Computed values

tungsten substituted for niobium at the 180° domain wall on the (11-20) plane of LiNbO3 (space group R3c), Y-wall, charge state +1, defect site (0, 0, 0) in rhombohedral coordinates of the non-polar reference structure, 82 Å² wall area per defect
functional: r2SCAN+rVV10
remark: not checked against measurements; uncorrected for its images' field, which can attract the wall
energy barrier for the domain wall to step through the defect in the easier direction: 0.235 eV
Ea for the wall step through the defect, harder direction: 0.236 eV
overall activation energy for the domain wall to cross the defect, easier direction: 0.236 eV
largest overall uphill energy for the domain wall to get past the defect, harder of the two directions: 0.236 eV

InGaZnO4 in a low-density amorphous state at 4.75 g/cm³, In atom (bonded to 4 O; to 5 O without the defect; 2.46 Å from the defect) at an O vacancy holding one H (charge +1; as H on metal; the missing O was bonded to 2 In and 1 Ga; nearest metals Ga at 1.9 Å, In at 2.1 Å, In at 2.5 Å, Ga at 3.3 Å and In at 3.7 Å)
functional: LAK on r2SCAN geometries
remark: such values missed their lab check, which had only other elements; a learned potential made the glass
¹¹⁵In quadrupolar coupling constant C_Q: -189 MHz

Re(0001) with 3.8×10¹⁴ Cl/cm² on its terrace, etch step *ReCl4 + *Cl → ReCl5(g) (the Re is an adatom, and takes Cl from the terrace), A = 1.05 nm² per surface cell
functional: r2SCAN+rVV10
ZPE correction to Ea: 0.00 eV

the gas-phase dissociative ionization e⁻ + ScCl2(NEtMe) → ScCl(NEtMe)⁺ + Cl + 2 e⁻
functional: PBE0-D3(BJ)//ωB97X-D3(BJ)
remark: not checked against measurements
Eth (thermochemical, 0 K): 11.00 eV